Computed values

r²SCAN+rVV10 predicts that La6SiBi2Te3 (C2/m) has a centre of gravity of the occupied Bi 6s states with respect to the Fermi energy of -10.77 eV, a n(Bi 6p) per atom summed over filled states of 3.7, a centre of gravity of the occupied Bi 6p states with respect to the Fermi energy of -2.22 eV, a n(Te 5s) per atom summed over filled states of 1.6, a centre of gravity of the occupied Te 5s states with respect to the Fermi energy of -11.93 eV and a n(Te 5p) per atom summed over filled states of 4.5.
r²SCAN gives V4Sc2Si3C3 (C2/c) a centre of gravity of the occupied C 2p states with respect to the Fermi energy of -4.01 eV.
r²SCAN+rVV10 predicts that SnBiAs2 (R3m) has a centre of gravity of the occupied Bi 6p states with respect to the Fermi energy of -3.26 eV, a n(As 4s) per atom summed over filled states of 1.7, a centre of gravity of the occupied As 4s states with respect to the Fermi energy of -10.46 eV, a n(As 4p) per atom summed over filled states of 3.5 and a centre of gravity of the occupied As 4p states with respect to the Fermi energy of -2.79 eV.
r²SCAN+rVV10 gives ULiKSe3 (Cmcm) a centre of gravity of the occupied Se 4p states with respect to the Fermi energy of -2.73 eV.
r²SCAN+rVV10 gives SnGaBa2S5 (Cmc21) a centre of gravity of the occupied Sn 5s states with respect to the Fermi energy of -6.70 eV, a n(Sn 5p) per atom summed over filled states of 1.8, a n(S 3p) per atom summed over filled states of 4.9 and a centre of gravity of the occupied S 3p states with respect to the Fermi energy of -3.11 eV.
r²SCAN+rVV10 predicts that Y8SnBi3Te4 (R-3m) has a centre of gravity of the occupied Bi 6s states with respect to the Fermi energy of -11.50 eV, a n(Bi 6p) per atom summed over filled states of 3.9, a centre of gravity of the occupied Bi 6p states with respect to the Fermi energy of -2.91 eV, a n(Te 5s) per atom summed over filled states of 1.6, a centre of gravity of the occupied Te 5s states with respect to the Fermi energy of -12.73 eV and a n(Te 5p) per atom summed over filled states of 4.6.
r²SCAN gives Y3AsP2 (I4/mmm) a centre of gravity of the occupied P 3p states with respect to the Fermi energy of -2.23 eV.
r²SCAN gives Mo3TlSe3 (P63/m) a centre of gravity of the occupied Se 4p states with respect to the Fermi energy of -3.97 eV.
r²SCAN+rVV10 predicts that AgIn2Se4 (P-42m) has a centre of gravity of the occupied Se 4p states with respect to the Fermi energy of -2.28 eV.
r²SCAN+rVV10 predicts that La6Sb3P2Se (C2/m) has a centre of gravity of the occupied Sb 5p states with respect to the Fermi energy of -1.98 eV, a n(P 3p) per atom summed over filled states of 3.9, a centre of gravity of the occupied P 3p states with respect to the Fermi energy of -2.41 eV, a n(Se 4p) per atom summed over filled states of 4.6 and a centre of gravity of the occupied Se 4p states with respect to the Fermi energy of -4.04 eV.
r²SCAN+rVV10 gives SnAlSe (R-3m) a centre of gravity of the occupied Se 4p states with respect to the Fermi energy of -4.92 eV.
r²SCAN+rVV10 predicts that CaLa2CBi (P4/mmm) has a centre of gravity of the occupied Bi 6s states with respect to the Fermi energy of -11.27 eV, a n(Bi 6p) per atom summed over filled states of 3.9 and a centre of gravity of the occupied Bi 6p states with respect to the Fermi energy of -2.87 eV.
r²SCAN+rVV10 predicts that BiY5Se5 (C2/m) has a centre of gravity of the occupied Se 4p states with respect to the Fermi energy of -4.35 eV.
r²SCAN+rVV10 gives Bi3In4 (R-3) a centre of gravity of the occupied Bi 6p states with respect to the Fermi energy of -2.77 eV.
r²SCAN+rVV10 predicts that Ge4Te2SeS (Fmm2) has a centre of gravity of the occupied Te 5p states with respect to the Fermi energy of -3.68 eV, a n(Se 4p) per atom summed over filled states of 4.3, a centre of gravity of the occupied Se 4p states with respect to the Fermi energy of -3.57 eV, a n(S 3p) per atom summed over filled states of 4.5 and a centre of gravity of the occupied S 3p states with respect to the Fermi energy of -3.80 eV.
r²SCAN+rVV10 gives Sn3SbTe4 (I4/mmm) a centre of gravity of the occupied Sb 5p states with respect to the Fermi energy of -3.47 eV, a n(Te 5s) per atom summed over filled states of 1.8, a centre of gravity of the occupied Te 5s states with respect to the Fermi energy of -11.98 eV, a n(Te 5p) per atom summed over filled states of 4.2 and a centre of gravity of the occupied Te 5p states with respect to the Fermi energy of -3.57 eV.